First-principles data

formula  space group  system  method  CBM effective mass [m_e]
Si2C3  No. 12  -1% strain applied along the [100] axis  GLLB-SC  0.61